Calculated properties

At the PET-MAD-S 1.6 (machine-learned potential) level, α-Ti (P63/mmc) (+1% uniaxial strain along [0001]) shows a strain energy of 0.867 meV per atom and an axial stress under uniaxial loading (tensile positive) of 1.558 GPa.
According to DFT (r2SCAN), hexagonal LiO (P6̄2m) (+3% uniaxial strain along [1-100]) has a strain energy of 3.317 meV per atom and an axial stress under uniaxial loading (tensile positive) of 4.952 GPa.